Simulation summary

- bilayer of α-In2Se3-type Ga2S3 (fourfold side down) on α-In2Se3-type Ga2S3 (fourfold side up) in AcBbA AcCbA stacking, sites lettered from the bottom, anions in capitals: r2SCAN+rVV10 (remark: not checked against measurements) energy relative to AcBbA BaAcB stacking 68.32 meV per unit cell, vertical separation between the closest atomic planes of neighboring layers 3.841 Å
- bilayer of α-In2Se3-type In2S3 (fourfold side down) on α-In2Se3-type In2S3 (fourfold side up) midway between AcBbA BaAcB and AcBbA CbBaC stacking, sites lettered from the bottom, anions in capitals: DFT-LDA (remark: not checked against measurements; a layer's own planes slip at some shifts, so it may keep its form only by symmetry) energy relative to AcBbA BaAcB stacking 19.72 meV per unit cell, vertical separation between the closest atomic planes of neighboring layers 2.981 Å
- bilayer of α-In2Se3 (fourfold side down) on α-In2Se3 (fourfold side up) midway between AcBbA BaAcB and AcBbA CbBaC stacking, sites lettered from the bottom, anions in capitals: HSE06-D3(BJ) on r2SCAN+rVV10 geometries (remark: not checked against measurements; sensitive to the layer spacing, which this method didn't relax) energy relative to AcBbA BaAcB stacking 24.70 meV per unit cell